Computed values

RPBE predicts that the (110) surface of L10 HgPd has an adsorption energy of atomic hydrogen at the GGA-RPBE level of 0.31 eV, a RPBE adsorption energy of CO of -0.71 eV and a difference in adsorption energy (H minus CO) calculated with the RPBE functional of 1.02 eV.
RPBE gives the (110) surface of NiCuZn [Imm2] (remark: relaxed again to a volume 8% larger than its try's) an adsorption energy of atomic hydrogen at the GGA-RPBE level of -0.19 eV.
RPBE gives the (10-14) surface of Ac2AsTe [#166] an adsorption energy of atomic hydrogen at the GGA-RPBE level of 0.13 eV, a RPBE adsorption energy of CO of -0.41 eV and a difference in adsorption energy (H minus CO) calculated with the RPBE functional of 0.54 eV.